Computed values

Compound	Space group	Case	Method	Remark	Substitution energy E_sub [eV]
Cu₂HgSiSe₄	Pmn2₁, #31	antimony replacing mercury (SbHg), 1 in every 4 substituted	r²SCAN	-	1.66
iron cobalt nickel boride (FeCo₂NiB₄)	Pm, #6	aluminum replacing iron (AlFe), 1 in every 4 substituted	SevenNet-l3i5 (machine-learned potential)	-	0.16
Ca2SnO4	Pbam	V substituting for Sn, 1 in 4	r2SCAN+rVV10	-	-2.00
beta1-Cu₃Al	Fm3̄m, #225	gold replacing aluminum (AuAl), 1 in every 8 substituted	r²SCAN	doubtful	0.87
YPd₂Al₃ intermetallic	P6/mmm, #191	cadmium replacing aluminum (CdAl), 1 in every 18 substituted	SevenNet-0 (machine-learned potential)	-	0.99
WMo₃S₇Te	Pm, #6	bismuth replacing molybdenum (BiMo) (site 2 of 3), 1 in every 12 substituted	PBEsol	doubtful: it includes the strain energy of another functional's geometry	6.20
PdAl₂ intermetallic	Pnma, #62	cadmium replacing aluminum (CdAl) (10-fold site), 1 in every 16 substituted	MS-B86bl	doubtful: it includes the strain energy of another functional's geometry	0.48
L12 Pd₃Sn	Pm3̄m, #221	manganese replacing palladium (MnPd), 1 in every 24 substituted	MACE-MPA-0 (machine-learned potential)	-	0.49
Pb₃Cd₄S₅Se₂	P1, #1	tin replacing lead (SnPb) (site 3 of 3), 1 in every 6 substituted	MS1	doubtful: it includes the strain energy of another functional's geometry	0.32
RbKHgTe	F-43m	Li substituting for K, 1 in 8	r²SCAN	-	0.71
Pd₃Al intermetallic	P4/mbm, #127	zinc replacing palladium (ZnPd) (site 1 of 3), 1 in every 24 substituted	r²SCAN	doubtful: the cells may differ in a second way, such as a distortion that only some of them made, so their differences needn't come from the stated change	-0.40
zirconium nickel silicide (ZrNi₂Si₂)	I4/mmm, #139	ruthenium replacing silicon (RuSi), 1 in every 10 substituted	PBEsol	-	2.87